1. InGaZnO4 (R3m), -3% uniaxial strain along [0001]: PBE0 calculated energy band gap 3.96 eV; vs measured: unstrained InGaZnO4 (phase not stated): band gap = 3.4 eV
2. Hg2O (Pn-3m), on the lattice of Ag2O: DFT (PBE) density of states within about 0.2 eV of the Fermi energy 0.396 states/eV per atom